Relaxed structures from a DFT study of interstitial F at the coincidence interface of B20 CoSi(001) with bcc Ta(110)

They can include metastable forms and reference structures, such as a clean host or a free molecule. Learned potentials proposed many of the starting structures, and made any amorphous part.

A periodic cell (Co72FSi72Ta60), relaxed in r2SCAN with the first 39 atoms held:
205
Lattice="8.7644 0 0 -4.3822 13.1466 0 -0.8282 -0.6811 22.8936" pbc="T T T"
Ta 6.814 1.23 19.333
Ta 3.39 11.872 19.344
Ta 4.036 1.223 19.433
Ta 3.067 3.836 19.439
Ta -1.591 9.248 19.395
Ta 0.177 3.867 19.543
Ta 2.211 6.533 19.49
Ta -0.606 6.578 19.518
Ta 4.35 9.303 19.473
Ta -2.513 11.923 19.539
Ta 1.364 9.167 19.638
Ta 0.454 11.748 19.551
Ta 1.081 1.313 19.651
Ta 6.048 3.891 19.733
Ta 5.11 6.6 19.804
Co 3.717 -0.098 21.542
Co -0.499 -0.012 21.451
Si -1.279 2.252 21.52
Si 2.817 10.682 21.502
Si -1.36 10.786 21.539
Si 2.891 2.192 21.569
Co 3.928 4.419 21.622
Co 3.657 8.494 21.63
Co -0.564 8.584 21.593
Co -0.596 4.449 21.699
Si 6.008 -0.083 21.807
Si -1.608 6.481 21.771
Si 2.978 6.429 21.852
Si -2.849 8.643 21.866
Si 1.578 -0.127 22.225
Co 5.139 2.089 22.169
Si 1.641 4.307 22.166
Co -3.723 10.828 22.197
Co 0.769 2.182 22.435
Si 5.997 4.259 22.443
Co 0.708 6.452 22.447
Si 1.542 8.58 22.363
Co 0.722 10.879 22.38
Co 5.092 6.525 22.614
Co 8.108 1.849 0.706
Co -0.68 10.575 0.743
Si -4.162 12.856 0.733
Co 3.762 1.866 0.765
Co 3.746 10.61 0.786
Si 0.235 12.842 0.822
Si 0.24 4.088 0.909
Si 4.656 4.054 0.858
Co 3.737 6.158 0.94
Si 0.207 8.454 0.901
Co -0.65 6.239 0.953
Si 4.61 8.469 0.974
Si 5.998 1.865 1.549
Si 1.6 1.88 1.617
Si -2.793 10.646 1.573
Si 1.584 10.657 1.63
Co -1.927 12.786 1.641
Co 6.844 4.004 1.744
Si 1.594 6.245 1.71
Co 2.492 12.79 1.683
Co 2.497 4.005 1.754
Si 5.981 6.255 1.778
Co -1.899 8.409 1.811
Co 2.452 8.399 1.757
Co 0.281 0.57 2.93
Co 4.667 0.573 2.946
Si -0.586 2.688 3.03
Si 3.806 2.693 3.045
Co 0.277 9.346 3.006
Co 4.662 9.35 3.026
Si -0.605 11.481 2.987
Si 3.794 11.49 3.003
Co 0.285 4.925 3.054
Co 4.668 4.911 3.05
Si -0.591 7.087 3.121
Si 3.78 7.076 3.104
Si 2.426 0.525 3.809
Si 6.812 0.53 3.814
Co 1.55 2.745 3.911
Co 5.938 2.743 3.914
Si 2.43 4.872 3.902
Si 6.811 4.867 3.911
Si -1.971 9.284 3.874
Si 2.41 9.278 3.86
Co -2.834 11.538 3.863
Co 1.54 11.533 3.867
Co 1.553 7.114 3.952
Co 5.924 7.115 3.967
Co -0.638 10.613 5.139
Co 3.736 10.612 5.138
Co -0.636 1.84 5.191
Co 3.739 1.836 5.19
Co -0.643 6.192 5.234
Co 3.742 6.194 5.234
Si 0.225 8.443 5.236
Si 4.604 8.45 5.237
Si -4.147 12.857 5.196
Si 0.238 12.863 5.192
Si 0.239 4.056 5.287
Si 4.618 4.052 5.29
Si -2.785 10.647 5.977
Si 1.599 10.644 5.991
Co -1.91 12.822 6.047
Co 2.477 12.802 6.045
Si 1.603 1.893 6.068
Si 5.991 1.885 6.058
Si 1.605 6.243 6.095
Si 5.982 6.243 6.111
Co -1.907 8.37 6.092
Co 2.476 8.391 6.083
Co 2.472 4.006 6.164
Co 6.858 4.017 6.158
Co 0.294 9.312 7.325
Co 4.672 9.341 7.317
Si -0.579 11.49 7.321
Co 0.284 0.568 7.356
Co 4.65 0.577 7.36
Co 0.286 4.942 7.436
Co 4.68 4.937 7.437
Si 3.773 11.454 7.381
Si -0.571 2.721 7.504
Si 3.773 2.698 7.522
Si -0.606 7.048 7.515
Si 3.817 7.107 7.476
Co -2.838 11.517 8.129
Si 2.435 0.519 8.23
Si 6.812 0.497 8.196
Si -1.962 9.248 8.159
Si 2.452 9.278 8.176
Co 1.557 11.518 8.162
Co 5.933 2.714 8.31
Si -1.932 4.891 8.326
Si 2.415 4.883 8.318
Co 1.562 7.114 8.296
Co 1.539 2.749 8.399
Co 5.929 7.156 8.367
Co -0.639 10.59 9.386
Co -0.634 1.748 9.609
Co 3.771 6.219 9.606
Si 0.224 8.436 9.637
Co 3.749 10.531 9.577
Si -4.161 12.733 9.591
Co 3.733 1.775 9.722
Si 0.239 12.797 9.653
Si 4.615 4.016 9.76
Co -0.601 6.146 9.798
Si 0.274 3.996 10.141
Si -2.768 10.565 10.124
Si 4.632 8.434 10.191
Si 1.437 10.57 10.212
Co 2.36 8.505 10.339
Co -1.953 12.602 10.309
Si 6.015 1.708 10.398
Co -1.843 8.496 10.446
Co 2.461 12.635 10.362
Si 1.52 1.63 10.459
Co 6.747 3.943 10.453
Co 2.535 4.022 10.533
Si 5.933 6.214 10.455
Si 1.714 6.315 10.472
Ta -0.873 10.247 12.187
Ta 0.146 0.01 12.291
Ta 4.15 5.259 12.347
Ta 0.322 7.803 12.346
Ta -0.8 2.602 12.406
Ta 2.978 0.184 12.512
Ta 4.973 2.763 12.491
Ta 3.213 7.77 12.515
Ta -3.583 10.343 12.46
Ta 2.486 10.428 12.489
F 0.321 11.927 12.549
Ta 6.174 0.269 12.594
Ta -1.642 5.197 12.576
Ta 1.139 5.202 12.649
Ta -2.674 7.744 12.638
Ta 2.113 2.735 12.655
Ta 1.079 1.299 14.812
Ta -1.57 9.189 14.803
Ta 1.333 9.153 14.777
Ta 4.236 9.174 14.847
Ta -2.471 11.815 14.765
Ta 0.453 11.779 14.816
Ta 3.383 11.836 14.762
Ta 4.01 1.333 14.86
Ta 6.943 1.377 14.887
Ta 0.164 3.938 14.921
Ta 3.146 3.985 14.92
Ta 6.023 3.964 14.916
Ta 5.113 6.531 14.915
Ta -0.692 6.576 14.885
Ta 2.198 6.561 14.924
Ta 2.956 -0.051 17.128
Ta 0.066 -0.002 17.111
Ta 5.837 -0.04 17.105
Ta -3.461 10.509 17.128
Ta -0.546 10.516 17.113
Ta 2.345 10.484 17.139
Ta -0.848 2.609 17.166
Ta 2.066 2.585 17.184
Ta 5.011 2.651 17.226
Ta 1.193 5.258 17.209
Ta -2.62 7.848 17.21
Ta 0.322 7.905 17.198
Ta 3.24 7.887 17.209
Ta -1.72 5.233 17.277
Ta 4.152 5.292 17.278

A periodic cell (Co72FSi72Ta60), relaxed in r2SCAN with the first 39 atoms held:
205
Lattice="8.7644 0 0 -4.3822 13.1466 0 -0.8282 -0.6811 22.8936" pbc="T T T"
Ta 6.814 1.23 19.333
Ta 3.39 11.872 19.344
Ta 4.036 1.223 19.433
Ta 3.067 3.836 19.439
Ta -1.591 9.248 19.395
Ta 0.177 3.867 19.543
Ta 2.211 6.533 19.49
Ta -0.606 6.578 19.518
Ta 4.35 9.303 19.473
Ta -2.513 11.923 19.539
Ta 1.364 9.167 19.638
Ta 0.454 11.748 19.551
Ta 1.081 1.313 19.651
Ta 6.048 3.891 19.733
Ta 5.11 6.6 19.804
Co 3.717 -0.098 21.542
Co -0.499 -0.012 21.451
Si -1.279 2.252 21.52
Si 2.817 10.682 21.502
Si -1.36 10.786 21.539
Si 2.891 2.192 21.569
Co 3.928 4.419 21.622
Co 3.657 8.494 21.63
Co -0.564 8.584 21.593
Co -0.596 4.449 21.699
Si 6.008 -0.083 21.807
Si -1.608 6.481 21.771
Si 2.978 6.429 21.852
Si -2.849 8.643 21.866
Si 1.578 -0.127 22.225
Co 5.139 2.089 22.169
Si 1.641 4.307 22.166
Co -3.723 10.828 22.197
Co 0.769 2.182 22.435
Si 5.997 4.259 22.443
Co 0.708 6.452 22.447
Si 1.542 8.58 22.363
Co 0.722 10.879 22.38
Co 5.092 6.525 22.614
Co 8.102 1.855 0.705
Co -0.686 10.58 0.743
Si -4.168 12.86 0.731
Co 3.756 1.871 0.765
Co 3.74 10.613 0.785
Si 0.229 12.846 0.82
Si 0.235 4.093 0.909
Si 4.649 4.061 0.858
Co 3.73 6.164 0.941
Si 0.201 8.459 0.9
Co -0.656 6.244 0.954
Si 4.604 8.472 0.975
Si 5.99 1.874 1.548
Si 1.593 1.889 1.617
Si -2.801 10.653 1.572
Si 1.577 10.664 1.63
Co -1.935 12.795 1.638
Co 6.837 4.014 1.744
Si 1.586 6.254 1.712
Co 2.483 12.798 1.678
Co 2.489 4.016 1.753
Si 5.973 6.263 1.78
Co -1.907 8.417 1.809
Co 2.444 8.407 1.758
Co 0.267 0.581 2.925
Co 4.655 0.585 2.941
Si -0.598 2.7 3.028
Si 3.795 2.706 3.043
Co 0.265 9.357 3.003
Co 4.649 9.361 3.025
Si -0.616 11.492 2.983
Si 3.78 11.5 3
Co 0.273 4.937 3.054
Co 4.655 4.924 3.051
Si -0.603 7.098 3.122
Si 3.767 7.087 3.106
Si 2.412 0.541 3.802
Si 6.797 0.544 3.809
Co 1.535 2.763 3.907
Co 5.923 2.76 3.912
Si 2.417 4.887 3.904
Si 6.798 4.882 3.911
Si -1.984 9.296 3.871
Si 2.395 9.291 3.861
Co 1.526 11.549 3.866
Co -2.849 11.553 3.857
Co 1.541 7.129 3.954
Co 5.909 7.128 3.968
Co -0.652 10.63 5.132
Co 3.713 10.628 5.136
Co -0.659 1.861 5.186
Co 3.72 1.857 5.184
Co -0.659 6.211 5.236
Co 3.723 6.213 5.241
Si 0.211 8.46 5.235
Si 4.585 8.466 5.237
Si -4.168 12.873 5.187
Si 0.222 12.886 5.186
Si 0.224 4.077 5.286
Si 4.599 4.071 5.293
Si -2.803 10.662 5.963
Si 1.579 10.667 5.998
Co -1.927 12.849 6.033
Co 2.452 12.822 6.045
Si 1.587 1.918 6.061
Si 5.967 1.909 6.055
Si 1.587 6.267 6.103
Si 5.964 6.262 6.115
Co -1.925 8.385 6.084
Co 2.457 8.413 6.094
Co 2.455 4.03 6.17
Co 6.837 4.042 6.157
Co 0.254 0.599 7.33
Co 0.283 9.333 7.321
Co 4.643 9.367 7.312
Si -0.589 11.526 7.298
Co 4.625 0.607 7.356
Co 0.267 4.97 7.439
Co 4.656 4.961 7.442
Si 3.735 11.472 7.377
Si 3.744 2.715 7.537
Si -0.592 2.751 7.486
Si -0.623 7.072 7.523
Si 3.798 7.134 7.488
Si -1.983 9.261 8.137
Co -2.865 11.536 8.089
Si 2.418 0.549 8.214
Si 6.776 0.532 8.188
Si 2.428 9.307 8.199
Co 1.516 11.57 8.19
Co 5.899 2.736 8.31
Si -1.954 4.914 8.331
Si 2.393 4.914 8.327
Co 1.54 7.149 8.315
Co 1.52 2.776 8.39
Co 5.912 7.176 8.369
Co -0.668 10.617 9.337
Si -4.186 12.789 9.508
Co -0.656 1.795 9.576
Co 3.753 6.255 9.619
Co 3.717 10.572 9.603
Si 0.207 8.468 9.676
Co 3.701 1.772 9.777
Si 4.588 4.036 9.76
Co -0.623 6.166 9.816
Si 0.191 12.789 9.884
Si 0.245 4.008 10.14
Si -2.813 10.575 10.068
Si 1.419 10.628 10.231
Co -2.059 12.629 10.249
Si 4.606 8.472 10.257
Co 2.495 12.688 10.34
Si 1.456 1.652 10.448
Si 6.02 1.728 10.397
Co -1.872 8.543 10.432
Co 2.33 8.557 10.381
Co 2.513 4.049 10.527
Co 6.715 3.953 10.452
Si 5.915 6.24 10.461
Si 1.702 6.362 10.492
Ta -0.793 10.672 11.908
Ta 0.042 -0.088 12.248
Ta 4.148 5.256 12.34
Ta 2.988 0.143 12.436
Ta -0.831 2.535 12.387
Ta 0.278 7.717 12.356
Ta 5.822 0.06 12.49
Ta 4.961 2.746 12.486
Ta 3.24 7.775 12.546
Ta -3.494 10.372 12.456
Ta 2.533 10.569 12.457
Ta 2.103 2.698 12.649
Ta -1.639 5.179 12.562
Ta 1.134 5.16 12.615
Ta -2.633 7.761 12.633
F 0.513 9.789 13.274
Ta -2.434 11.807 14.75
Ta 1.048 1.263 14.787
Ta 4.011 1.295 14.818
Ta 6.902 1.307 14.801
Ta 0.47 11.819 14.806
Ta 3.413 11.829 14.773
Ta 0.158 3.892 14.896
Ta 3.149 3.939 14.907
Ta 6.035 3.916 14.892
Ta 2.224 6.504 14.907
Ta 5.14 6.507 14.903
Ta -0.684 6.555 14.884
Ta -1.634 9.165 14.9
Ta 4.303 9.159 14.873
Ta 1.511 9.065 15.006
Ta 2.968 -0.051 17.107
Ta 0.068 -0.006 17.102
Ta 5.846 -0.025 17.08
Ta -0.854 2.587 17.144
Ta -3.425 10.497 17.135
Ta -0.519 10.501 17.114
Ta 2.062 2.56 17.18
Ta 5.007 2.637 17.207
Ta 1.204 5.226 17.198
Ta -2.606 7.815 17.229
Ta 0.34 7.87 17.236
Ta 3.257 7.859 17.215
Ta 2.386 10.487 17.186
Ta -1.702 5.201 17.258
Ta 4.164 5.26 17.269

A periodic cell (Co72FSi72Ta60), relaxed in r2SCAN with the first 39 atoms held:
205
Lattice="8.7644 0 0 -4.3822 13.1466 0 -0.8282 -0.6811 22.8936" pbc="T T T"
Ta 6.814 1.23 19.333
Ta 3.39 11.872 19.344
Ta 4.036 1.223 19.433
Ta 3.067 3.836 19.439
Ta -1.591 9.248 19.395
Ta 0.177 3.867 19.543
Ta 2.211 6.533 19.49
Ta -0.606 6.578 19.518
Ta 4.35 9.303 19.473
Ta -2.513 11.923 19.539
Ta 1.364 9.167 19.638
Ta 0.454 11.748 19.551
Ta 1.081 1.313 19.651
Ta 6.048 3.891 19.733
Ta 5.11 6.6 19.804
Co 3.717 -0.098 21.542
Co -0.499 -0.012 21.451
Si -1.279 2.252 21.52
Si 2.817 10.682 21.502
Si -1.36 10.786 21.539
Si 2.891 2.192 21.569
Co 3.928 4.419 21.622
Co 3.657 8.494 21.63
Co -0.564 8.584 21.593
Co -0.596 4.449 21.699
Si 6.008 -0.083 21.807
Si -1.608 6.481 21.771
Si 2.978 6.429 21.852
Si -2.849 8.643 21.866
Si 1.578 -0.127 22.225
Co 5.139 2.089 22.169
Si 1.641 4.307 22.166
Co -3.723 10.828 22.197
Co 0.769 2.182 22.435
Si 5.997 4.259 22.443
Co 0.708 6.452 22.447
Si 1.542 8.58 22.363
Co 0.722 10.879 22.38
Co 5.092 6.525 22.614
Co 8.101 1.846 0.705
Co -0.689 10.574 0.743
Si -4.17 12.853 0.732
Co 3.755 1.864 0.765
Co 3.738 10.608 0.787
Si 0.226 12.838 0.821
Si 0.233 4.085 0.907
Si 4.648 4.052 0.856
Co 3.729 6.156 0.938
Si 0.199 8.453 0.899
Co -0.657 6.238 0.952
Si 4.602 8.467 0.973
Si 5.989 1.86 1.549
Si 1.59 1.875 1.617
Si -2.803 10.644 1.574
Si 1.574 10.654 1.63
Co -1.937 12.782 1.64
Co 6.836 3.999 1.74
Si 1.585 6.241 1.708
Co 2.482 12.786 1.682
Co 2.488 4.001 1.752
Si 5.971 6.251 1.776
Co -1.909 8.407 1.809
Co 2.443 8.397 1.755
Co 0.267 0.565 2.93
Co 4.652 0.567 2.946
Si -0.6 2.682 3.029
Si 3.792 2.687 3.044
Co 4.655 4.906 3.047
Co 0.261 9.345 3.004
Co 4.645 9.348 3.025
Si -0.62 11.477 2.99
Si 3.777 11.486 3.006
Co 0.272 4.919 3.051
Si -0.605 7.083 3.118
Si 3.764 7.071 3.1
Si 2.41 0.517 3.81
Si 6.793 0.524 3.814
Co 1.534 2.737 3.91
Co 5.923 2.736 3.911
Si 2.413 4.863 3.898
Si 6.798 4.858 3.906
Co 1.537 7.109 3.949
Si -1.987 9.281 3.872
Si 2.391 9.275 3.86
Co -2.852 11.533 3.868
Co 1.522 11.53 3.871
Co 5.908 7.108 3.963
Co -0.659 10.609 5.145
Co 3.714 10.604 5.146
Co -0.657 1.832 5.189
Co 3.718 1.828 5.187
Co -0.656 6.184 5.227
Co 3.721 6.183 5.227
Si 0.206 8.441 5.229
Si 4.584 8.442 5.23
Si -4.168 12.852 5.196
Si 0.214 12.857 5.199
Si 0.222 4.047 5.284
Si 4.598 4.039 5.285
Si -2.808 10.637 5.983
Si 1.569 10.648 6
Si 1.589 1.881 6.069
Si 5.964 1.88 6.06
Si 1.579 6.23 6.089
Si 5.966 6.225 6.094
Co -1.925 8.365 6.078
Co 2.449 8.385 6.077
Co -1.934 12.809 6.054
Co 2.448 12.803 6.05
Co 2.454 3.994 6.161
Co 6.84 4.006 6.153
Co 0.264 9.308 7.324
Co 4.641 9.311 7.328
Si -0.604 11.494 7.343
Co 0.269 0.568 7.352
Co 4.626 0.575 7.362
Co 0.266 4.929 7.438
Co 4.654 4.918 7.429
Si 3.778 7.07 7.443
Si 3.747 11.464 7.358
Si -0.592 2.714 7.492
Si 3.745 2.674 7.537
Si -0.619 7.039 7.502
Si -1.97 9.242 8.142
Co -2.865 11.492 8.142
Si 6.777 0.501 8.204
Si 2.391 9.274 8.156
Co 1.502 11.549 8.19
Si 2.421 0.483 8.257
Co 5.901 2.704 8.321
Si -1.957 4.876 8.33
Si 2.393 4.867 8.312
Co 1.529 7.113 8.297
Co 5.933 7.111 8.312
Co 1.525 2.733 8.394
Co -0.669 10.576 9.405
Co 3.689 10.557 9.47
Co -0.64 1.768 9.589
Co 3.736 6.211 9.589
Si -4.175 12.746 9.562
Si 0.201 8.443 9.673
Si 4.577 8.427 9.674
Co 3.702 1.712 9.768
Si 4.582 4.001 9.762
Co -0.632 6.151 9.802
Si 0.193 12.733 9.965
Si 0.238 3.998 10.109
Si -2.865 10.473 10.145
Si 1.454 10.581 10.214
Co 2.508 12.65 10.346
Si 6.035 1.704 10.409
Co -1.921 8.482 10.415
Co 2.383 8.509 10.354
Co -2.063 12.527 10.359
Si 1.485 1.638 10.465
Co 2.502 3.993 10.52
Co 6.704 3.956 10.462
Si 1.675 6.314 10.457
Si 5.883 6.287 10.475
Ta -0.441 10.567 12.182
Ta 0.052 0.094 12.278
Ta 4.147 5.235 12.336
Ta -0.832 2.623 12.413
Ta 0.231 7.793 12.351
Ta 5.889 0.076 12.507
Ta 3.06 0.172 12.469
Ta 4.966 2.739 12.492
Ta 2.975 7.584 12.539
F 4.361 9.2 12.535
Ta 2.479 10.502 12.482
Ta -1.677 5.218 12.57
Ta 1.112 5.167 12.622
Ta -3.13 10.879 12.591
Ta 2.108 2.716 12.664
Ta -2.598 7.812 12.676
Ta 1.054 1.331 14.823
Ta 4.026 1.327 14.846
Ta 6.923 1.341 14.825
Ta -1.519 9.233 14.8
Ta 1.369 9.168 14.758
Ta 0.534 11.793 14.754
Ta 3.437 11.865 14.768
Ta 0.146 3.924 14.92
Ta 6.017 3.945 14.905
Ta 3.141 3.971 14.919
Ta 2.182 6.547 14.938
Ta 5.13 6.544 14.901
Ta -0.719 6.578 14.882
Ta 4.27 9.201 14.914
Ta -2.381 11.91 14.866
Ta 0.072 0.016 17.122
Ta 2.977 -0.026 17.145
Ta 5.856 -0.03 17.081
Ta -0.515 10.519 17.103
Ta 2.385 10.478 17.13
Ta -0.853 2.615 17.163
Ta 2.064 2.592 17.184
Ta 5.012 2.647 17.219
Ta 1.188 5.259 17.205
Ta -2.606 7.857 17.201
Ta 0.336 7.91 17.195
Ta 3.257 7.888 17.218
Ta -3.436 10.518 17.162
Ta -1.721 5.231 17.269
Ta 4.156 5.291 17.268

A periodic cell (Co72FSi72Ta60), relaxed in r2SCAN with the first 39 atoms held:
205
Lattice="8.7644 0 0 -4.3822 13.1466 0 -0.8282 -0.6811 22.8936" pbc="T T T"
Ta 6.814 1.23 19.333
Ta 3.39 11.872 19.344
Ta 4.036 1.223 19.433
Ta 3.067 3.836 19.439
Ta -1.591 9.248 19.395
Ta 0.177 3.867 19.543
Ta 2.211 6.533 19.49
Ta -0.606 6.578 19.518
Ta 4.35 9.303 19.473
Ta -2.513 11.923 19.539
Ta 1.364 9.167 19.638
Ta 0.454 11.748 19.551
Ta 1.081 1.313 19.651
Ta 6.048 3.891 19.733
Ta 5.11 6.6 19.804
Co 3.717 -0.098 21.542
Co -0.499 -0.012 21.451
Si -1.279 2.252 21.52
Si 2.817 10.682 21.502
Si -1.36 10.786 21.539
Si 2.891 2.192 21.569
Co 3.928 4.419 21.622
Co 3.657 8.494 21.63
Co -0.564 8.584 21.593
Co -0.596 4.449 21.699
Si 6.008 -0.083 21.807
Si -1.608 6.481 21.771
Si 2.978 6.429 21.852
Si -2.849 8.643 21.866
Si 1.578 -0.127 22.225
Co 5.139 2.089 22.169
Si 1.641 4.307 22.166
Co -3.723 10.828 22.197
Co 0.769 2.182 22.435
Si 5.997 4.259 22.443
Co 0.708 6.452 22.447
Si 1.542 8.58 22.363
Co 0.722 10.879 22.38
Co 5.092 6.525 22.614
Co 8.109 1.864 0.706
Co -0.68 10.587 0.745
Si -4.161 12.868 0.731
Co 3.763 1.879 0.763
Co 3.746 10.62 0.786
Si 0.237 12.853 0.819
Si 0.244 4.107 0.907
Si 4.657 4.073 0.856
Co 3.736 6.178 0.943
Si 0.208 8.468 0.904
Co -0.651 6.255 0.954
Si 4.612 8.483 0.976
Si 5.999 1.889 1.544
Si 1.602 1.902 1.615
Si -2.793 10.666 1.575
Si 1.585 10.676 1.632
Co -1.927 12.805 1.639
Co 2.496 4.036 1.748
Co 6.845 4.034 1.744
Si 1.594 6.276 1.714
Co 2.492 12.809 1.678
Si 5.983 6.286 1.783
Co -1.9 8.436 1.814
Co 2.452 8.426 1.762
Co 0.279 0.596 2.921
Co 4.667 0.601 2.937
Si -0.584 2.721 3.016
Si 3.808 2.728 3.03
Co 0.284 4.964 3.049
Co 4.667 4.95 3.045
Co 0.277 9.377 3.01
Co 4.662 9.381 3.031
Si -0.605 11.507 2.988
Si 3.793 11.515 3.004
Si -0.588 7.128 3.125
Si 3.782 7.117 3.108
Si 2.425 0.562 3.796
Si 6.812 0.565 3.803
Co 1.548 2.792 3.891
Co 5.938 2.79 3.894
Si 2.432 4.926 3.894
Si 6.815 4.92 3.906
Si -1.97 9.324 3.884
Si 2.412 9.318 3.872
Co -2.835 11.569 3.864
Co 1.541 11.565 3.868
Co 1.552 7.168 3.959
Co 5.925 7.169 3.973
Co -0.638 10.654 5.149
Co -0.635 1.892 5.169
Co 3.739 1.891 5.166
Co -0.644 6.258 5.243
Co 3.74 6.259 5.242
Co 3.739 10.654 5.151
Si -4.153 12.896 5.178
Si 0.236 12.903 5.173
Si 0.242 4.123 5.275
Si 4.623 4.12 5.27
Si 0.226 8.497 5.261
Si 4.608 8.504 5.262
Si 5.997 1.948 6.021
Si 1.599 1.96 6.03
Si -2.785 10.699 5.999
Si 1.599 10.695 6.008
Co 2.478 12.843 6.035
Co -1.911 12.866 6.022
Co 2.468 4.09 6.139
Co 6.857 4.093 6.141
Si 1.606 6.321 6.11
Si 5.988 6.323 6.119
Co -1.908 8.443 6.131
Co 2.475 8.459 6.116
Co 0.277 0.629 7.313
Co 4.668 0.642 7.308
Si -0.583 11.55 7.328
Si 3.795 2.788 7.436
Co 0.284 5.025 7.434
Co 4.686 5.017 7.42
Co 0.299 9.384 7.358
Co 4.666 9.411 7.357
Si 3.775 11.512 7.412
Si -0.574 2.794 7.452
Si -0.602 7.136 7.544
Si 3.816 7.181 7.5
Si 2.432 0.63 8.124
Si 6.813 0.578 8.153
Si -1.987 9.341 8.23
Si 2.458 9.367 8.234
Co -2.826 11.585 8.16
Co 1.552 11.594 8.184
Co 1.531 2.846 8.319
Co 5.941 2.799 8.258
Si -1.928 4.971 8.318
Si 2.421 4.957 8.313
Co 1.564 7.195 8.335
Co 5.931 7.236 8.397
Co -0.649 10.69 9.413
Si 0.259 -0.281 9.524
Co -0.625 1.844 9.545
Co 3.758 1.883 9.518
Si 4.635 -0.235 9.629
Co 3.779 6.273 9.625
Si 4.623 4.08 9.721
Si 0.224 8.529 9.701
Co 3.794 10.63 9.672
Co -0.598 6.221 9.821
Si 0.274 4.067 10.056
Co 2.464 -0.289 10.218
Si 4.657 8.527 10.207
Si 6.026 1.765 10.339
Si 1.425 10.72 10.272
Si -2.695 10.782 10.31
Co 2.503 12.748 10.306
Si 1.506 1.783 10.392
Co 6.758 3.984 10.429
Co 2.355 8.6 10.396
Co 2.541 4.014 10.51
Si 5.935 6.255 10.467
Si 1.735 6.367 10.495
Co -1.839 8.593 10.504
Ta -0.016 -0.224 12.235
Ta -0.527 10.279 12.234
Ta -0.705 2.515 12.34
Ta 4.147 5.212 12.334
Ta 0.341 7.721 12.402
Ta 5.867 -0.054 12.46
Ta 5.223 2.851 12.48
Ta 3.249 7.721 12.53
Ta 2.452 10.396 12.515
Ta -1.683 12.655 12.524
F 3.928 1.203 12.567
Ta 1.184 5.12 12.62
Ta -1.595 5.172 12.555
Ta -3.551 10.191 12.555
Ta 2.108 2.593 12.72
Ta -2.609 7.69 12.656
Ta 1.042 1.188 14.79
Ta 6.912 1.256 14.76
Ta -1.525 9.099 14.847
Ta 1.362 9.086 14.815
Ta 0.462 11.686 14.765
Ta 3.368 11.764 14.777
Ta 4.01 1.22 14.907
Ta 0.205 3.843 14.88
Ta 3.153 3.902 14.907
Ta 6.073 3.898 14.901
Ta -0.665 6.498 14.905
Ta 2.227 6.496 14.916
Ta 5.137 6.464 14.91
Ta 4.256 9.095 14.894
Ta -2.485 11.675 14.861
Ta 5.835 -0.06 17.071
Ta 0.054 -0.03 17.103
Ta -0.851 2.564 17.136
Ta -0.521 10.48 17.121
Ta 2.954 -0.077 17.15
Ta 2.07 2.536 17.179
Ta 5.013 2.609 17.212
Ta 1.205 5.215 17.196
Ta -2.605 7.794 17.219
Ta 3.251 7.841 17.227
Ta 0.336 7.864 17.209
Ta 2.36 10.449 17.151
Ta -3.45 10.471 17.161
Ta -1.7 5.179 17.271
Ta 4.163 5.249 17.268
